DFT results

Ga₂O₃ (amorphous), Ga atom (bonded to 4 O at 1.86 to 1.88 Å), defect-free, quenched sample 4 by r²SCAN (remark: such values missed their lab check; a learned potential made the glass) -> nuclear quadrupole coupling constant C_Q of ⁷¹Ga -19.6 MHz, ηQ 0.58